Computed values

Q: What does vdW-DF3-opt2 give for a La5 Ru1 Te4(001) slab (#87) (slab thickness = 9.6 Å)?
A: The E_vac − EF is 3.52 eV.

Task: estimate the r2SCAN+rVV10 result for a neutral Sn-on-Co antisite in CoZnSnO4 (Imma) (28-atom cell) (remark: doubtful: the moment doesn't fit the electron count, so bands are partly filled on this k-mesh).
Answer: total spin moment ms of the cell 7.75 Bohr magnetons and largest single-site spin moment (m_max) 2.460 Bohr magnetons

Q: What does PBEsol give for the (110) surface of ThSe (Pm-3m) (10.2 Å film)?
A: The E_vac − EF is 2.70 eV.

Task: estimate the LDA result for a neutral S-on-In antisite (site 2 of 2) in In2Ga2S3Se (R3m) (32-atom cell).
Answer: calculated maximum gap around the Fermi energy 0.548 eV and calculated HOMO-LUMO energy gap ΔEHL 0.000 eV